Computed values

When orthorhombic Cd3Mg2O5 [Imm2] is calculated with MACE-MPA-0 (machine-learned potential), the formation energy per atom is -1.8 eV/atom.